First-principles data

Formula  Space group  Case  Functional  Remark  Result
aluminium arsenide (AlAs)  -  Zr(Al), charge state +1  DFT (PBEsol)  -  Zr self-force constant (same in all directions) 12.6 eV/Å²
amorphous InGaZnO4 (cooled at 3 K/ps)  -  Ga atom (bonded to 4 O; 3.03 Å from the defect) at interstitial H (charge +1; as a hydroxyl; nearest metals Ga at 2.3 Å, Ga at 2.4 Å, In at 2.6 Å, Ga at 3.0 Å and Ga at 3.0 Å)  HSE06 on r2SCAN geometries  such values missed their lab check; a learned potential made the glass  gallium-71 quadrupolar coupling C_Q -12.3 MHz
HCl(ads) on RuAl(100) with Al termination  -  -  rev-vdW-DF2  -  length of the Cl–H bond in the adsorbed state 1.35 Å
cyclo[CCH(O)CH2CH2CCHCH2CH]* → CCHCH2CHCCH2CH2CHO* on Ru(0001)  -  -  r2SCAN+rVV10//rev-vdW-DF2  the same calculation in rev-vdW-DF2 missed its lab check  intrinsic activation energy of the surface step, from the adsorbed reactant 0.42 eV
hydroxylated m-ZrO2(-111), bridging OH coverage 4.5 nm⁻²  -  reaction Zr(NMe2)4 → Zr(NMe2)3* + NMe2* (with further changes of bonds; Zr(NMe2)4 = tetrakis(dimethylamido)zirconium), cell footprint 1.33 nm², gas pressure set to 10 Pa  transition-state theory on rev-vdW-DF2//r2SCAN+rVV10  this method missed its lab check on sticking probabilities; a lower path may exist; includes a rearrangement of the surface; with estimated vibrations  log10 of the first-order rate constant for reaction of the adsorbed species, in s⁻¹, at 250 °C 0.1
the aqueous cleavage of the Si-O bond of Si(OH)3-OAl(OH)2(H2O) (a cluster model of a silicate of Al) by F⁻  -  3 further explicit waters, etchant at 1 mol/L, associative path  ωB97M-V/SMD//B3LYP-D4  this method missed its lab check; the metal has fewer neighbors than in many solids, so may react far more easily than its film; the metal may hold too few waters; forms with a further bridge, which can be much lower, were left out  gas-phase electronic energy term in the Gibbs free energy barrier ΔG‡ at 25 °C 48.3 kJ/mol; continuum solvation term of the activation Gibbs energy ΔG‡ at 25 °C 22.5 kJ/mol; zero-point energy contribution to the Gibbs free energy of activation at 25 °C -4.8 kJ/mol; thermal correction to ΔH‡ at 25 °C (ZPE not included) 1.2 kJ/mol; entropy term (-TΔS) of the free energy barrier at 25 °C -3.3 kJ/mol
gaseous ReOCl2  -  name: dichlorooxorhenium  ωB97M-V without VV10//ωB97X-D3(BJ)  not checked against measurements  rotationally averaged electronic polarisability in the static limit 10.5 Å3
isolated system of one neutral thallium atom and one neutral bismuth atom  -  lowest electronic state found, classical scattering, repulsive part of the potential, vs. center-of-mass energy  scalar-relativistic PBE0  not checked against measurements  momentum-transfer cross section at 100 eV 6.33 Å²; momentum-transfer cross section at 300 eV 4.27 Å²; momentum-transfer cross section at 1000 eV 2.55 Å²; momentum-transfer cross section at 3000 eV 1.46 Å²
surface reaction SiBr2N(CH3)2* → N(CH3)2* + SiBr2* on the Si termination of TiSi(210) indexed with b < c < a  -  -  r2SCAN+rVV10//rev-vdW-DF2  not checked against measurements  reaction energy with each species adsorbed separately 0.32 eV
HfCo2Si2  I4/mmm  -  RPBE  not checked against measurements  electron-phonon coupling parameter 0.224; λtr along the a axis 0.251; transport electron-phonon coupling constant λtr along c 0.233; logarithmic average phonon frequency ω_log 20.1 meV
a-Si3N4 with 4.3 NH2/nm² and 4.3 NH/nm²  -  tetrakis(ethylmethylamido)hafnium adsorbed on a full inhibitor layer of acetic acid (bound by AcOH + NH2* → C2H3O2* + NH3; 4.3 per nm²), 1.16 nm² supercell  transition-state theory on rev-vdW-DF2//r2SCAN+rVV10  not checked against measurements; crowded by its periodic images; one patch of a glass that a learned potential made; the slab has a lower form; with estimated vibrations  log10 of the rate constant for non-dissociative desorption in s⁻¹ at 150 °C 11.6
pristine Co(0001)  -  bis(ethylcyclopentadienyl)ruthenium adsorbed on a full inhibitor layer of ethanol (bound by EtOH → C2H5O* + ½ H2; 5.4 per nm²), less one molecule per cell,, 1.47 nm² supercell  rev-vdW-DF2//r2SCAN+rVV10  not checked against measurements; the reference layer relaxed to a lower form  non-dissociative adsorption energy (negative if bound) -0.47 eV
RuC  P-6m2  -  rev-vdW-DF2  not checked against measurements; has imaginary modes  formation enthalpy at 298 K including harmonic vibrational contributions 0.546 eV per atom
rutile TiO2 supercell (8 formula units) with 1 Ca substituting for Ti and 2 F for O  -  stress-free P1 structure, lowest-energy arrangement identified  DD-PBE0 on r2SCAN+rVV10 geometries  not checked against measurements  theoretical band gap 3.69 eV
wurtzite AlN with Y on 16.7% of the cation sites  -  (0001) film at -3% biaxial strain, one quasi-random Al40Y8N48 cell  r2SCAN+rVV10  -  effective CN of Al 4.0; average bond length of Al 1.882 Å; effective CN of Y 4.0; average bond length of Y 2.181 Å; effective CN of N 3.6; average bond length of N 1.898 Å
tetragonal (P42/nmc) ZrO2 with Cr on 6.25% of the cation sites and compensating vacancies on 1.56% of the O sites  -  stress-free, one quasi-random Zr30Cr2O63 cell  DFT (r2SCAN)  not checked against measurements  orientationally averaged ε∞ 5.06